compound & space group & system & theory & Re(ñ) of the film at 260 nm & extinction coefficient κ of the film at a wavelength of 260 nm \\
\hline
BaSi & Cmcm & gap: HSE06, wavelength: 260, period: 100, width: 30, height: 150 & r2SCAN, with independent particles & 1.65 & 2.19 \\